Simulation summary

Within r2SCAN + T-matrix, a Cl substitutional on P (Cl(P)) in zinc-blende boron phosphide in F4̄3m, No. 216 (q = +2) (remark: not checked against measurements) is found to have a ν_res for phonon scattering of 4.0 THz.
Within ωB97M-V//ωB97X-D3(BJ), the product complex for the gas-phase ligand-exchange reaction WOF₄ + Zn(C₂H₅)₂ → WO(C₂H₅)F₃ + Zn(C₂H₅)F (multiplicity: singlet) (remark: not checked against measurements) is found to have a H − H(separated reactants) at 298 K of -95.9 kJ/mol.
Within HSE06 ΔSCF on r2SCAN geometries, a Ga atom (with a share of the trapped electrons; neighbours O at 1.90, 1.91 and 1.93 Å; nearest metal Zn at 2.38 Å; 2.76 Å from the defect) at interstitial H (charge -1; as a hydroxyl; nearest metals Zn at 2.5 Å, Ga at 2.7 Å, Ga at 2.8 Å, Zn at 2.8 Å and In at 2.9 Å) in amorphous InGaZnO4 (cooled at 3 K/ps) (remark: not checked against measurements; a learned potential made the glass; metals trap two of the electrons, and in HSE06 such forms are almost never as stable as charge +1; without the cell's charged background, about 0.2 eV higher per unit of positive charge) is found to have a ΔEB(Ga 2p) with respect to the pristine-film Ga average of -0.77 eV.
Within CCSD(T)//ωB97X-D3(BJ), the reaction SbHCl₂(g) + e⁻ → SbHCl⁺(g) + Cl(g) + 2e⁻ (remark: not checked against measurements) is found to have an Eth (thermochemical, 0 K) of 11.69 eV.